First-principles data

Calculations on tetragonal La2CoIr3P4 [P-4m2] with r2SCAN (remark: metallic, and in good metals electrons carry most of the heat) yield a K/G of 2.11, a speed of sound (longitudinal) of 5.14 km/s, a shear-wave speed cs of 2.77 km/s, a mean sound speed of 3.09 km/s, a ΘD of 359 K and a minimum lattice thermal conductivity κ_min of 0.91 W m-1 K-1.

With r2SCAN+SOC, we obtain for CsAgPS3 [C2/m] a hole-band spin splitting of 0.00 meV, a linear-in-k valence-band spin-splitting parameter of 0.00 eV Å, a magnitude of the conduction-band spin splitting of 0.00 meV and a spin-splitting strength α in the conduction band of 0.00 eV Å.

Calculations on monoclinic Sc4Ni3 [C2/m] with r2SCAN yield a ρλ product along the least favorable axis of 20.2 ×10⁻¹⁶ Ω m².

Calculations on tetragonal Ca2AuAl7 [P4mm] with r2SCAN yield a L* of 83, a color coordinate a* of 0.00, a CIE b* of -1 and a chroma (C*ab) of 1.

With r2SCAN+SOC, we obtain for BaAlGeH [P3m1] a hole-band spin splitting of 20 meV and a magnitude of the conduction-band spin splitting of 18 meV.

Calculations on rhombohedral Tl2PbOsO6 [R-3] with r2SCAN yield an effective mass of conduction electrons within the a–b plane of 1.3 mₑ and an electron effective mass along [001] of 0.79 mₑ.

Calculations on Sc8RuAg2 [C2/m] with r2SCAN yield a mean atomic volume of 21.5 Å³ per atom.

With r2SCAN+rVV10, we obtain for monoclinic K3Pr2SmSe6 [C2/m] (remark: 4f levels left out) a calculated lowest direct bandgap of 2.55 eV.

With HSE06, we obtain for tetragonal Li2BaGeTe4 [I-42m] a calculated Eg of 0.87 eV.

With r2SCAN+U, we obtain for triclinic MgFeV(P2O7)2 [P1] an average Bader volume of Mg of 5.1 Å^3, an average Bader volume of Fe of 8.7 Å^3, an average Bader volume of V of 8.0 Å^3, an average Bader volume of P of 2.8 Å^3 and an average Bader volume of O of 15.7 Å^3.

Calculations on tetragonal Hf5NbSi4 [P4/m] with r2SCAN yield a N(EF) with SOC of 0.53 per eV per atom and an E_coh (SOC) of 6.36 eV per atom.

Calculations on orthorhombic La3Pd4Ga4 [Immm] with r2SCAN (remark: elastically unstable) yield a D_calc of 8.24 g/cm3.

With r2SCAN, we obtain for hexagonal Mg3Pd2Ag3 [P-62m] a L* of 88, a color coordinate a* of 6, a CIE b* of 13 and a chroma (C*ab) of 14.

With r2SCAN, we obtain for monoclinic Ag2Zn3Al2 [C2/m] an imaginary part of the interband dielectric function at 0.5 eV of 81, an imaginary part of the interband dielectric function at 0.75 eV of 53, an imaginary part of the interband dielectric function at 1 eV of 50, an imaginary part of the interband dielectric function at 1.25 eV of 49, an imaginary part of the interband dielectric function at 1.5 eV of 40 and an imaginary part of the interband dielectric function at 2 eV of 28.

With r2SCAN, we obtain for cubic Y3Ni2Al6 [Im-3m] a 450 nm reflectance of 59 %, a 550 nm reflectance of 50 %, a 633 nm reflectance of 57 % and a 650 nm reflectance of 59 %.

Calculations on tetragonal C8H24Ge4MnN2S10 [I-4] with r2SCAN+rVV10 yield an occupation n_2p per N atom of 2.3, an occupied N 2p band centre relative to the VBM of -7.32 eV, an occupation n_1s per H atom of 0.6, an occupied H 1s band centre relative to the VBM of -6.43 eV, an occupation n_3d per Mn atom of 5.3 and an occupied Mn 3d band centre relative to the VBM of -2.25 eV.